DFT-r2SCAN predicts that Cs2Cr2O7 in C2/m, #12 has a magnetic moment of 0.00 Bohr magnetons per atom.
DFT-r2SCAN predicts that Li2MgCl4 in Pna2_1, #33 has a magnetic moment of 0.00 Bohr magnetons per atom.
DFT-PBEsol gives KSrRh4B4 in P4/mmm, #123 a magnetic moment of 0.00 Bohr magnetons per atom.
DFT-r2SCAN gives HgNiF6 in R-3m, #166 a magnetic moment of 0.00 Bohr magnetons per atom.
vdW-DF-cx gives Tm(OH)2Cl in P2_1/m, #11 (remark: 4f moments left out) a magnetic moment of 0.00 Bohr magnetons per atom.
r2SCAN+D3 predicts that Sr2OsH6 in Fm-3m has a magnetic moment of 0.00 Bohr magnetons per atom.
r2SCAN+rVV10 gives Rb4CaSb2 in R-3m, #166 a magnetic moment of 0.00 Bohr magnetons per atom.
DFT-r2SCAN predicts that ScBH in R-3m has a magnetic moment of 0.00 Bohr magnetons per atom.
r2SCAN+rVV10 predicts that ordered Cs2Sn0.5Si0.5P2 in P-42m, #111 has a magnetic moment of 0.00 Bohr magnetons per atom.
r2SCAN+rVV10 predicts that Li2Mg4Hf9N14 in R-3m, #166 has a magnetic moment of 0.00 Bohr magnetons per atom.
r2SCAN+D3 predicts that CdI2-type TiTe2 has a magnetic moment of 0.00 Bohr magnetons per atom.
r2SCAN+rVV10 predicts that BiBrF2 in Pmmn, #59 has a magnetic moment of 0.00 Bohr magnetons per atom.
DFT-PBE predicts that BaSn4SbSe4 in R-3m, #166 has a magnetic moment of 0.00 Bohr magnetons per atom.
r2SCAN+rVV10 predicts that Tl2TiO3 in P21/m has a magnetic moment of 0.00 Bohr magnetons per atom.
r2SCAN+rVV10 predicts that NaSn2Br5 in C2/c, #15 has a magnetic moment of 0.00 Bohr magnetons per atom.
DFT-r2SCAN gives Th2AgSi3 in P-6m2 a magnetic moment of 0.00 Bohr magnetons per atom.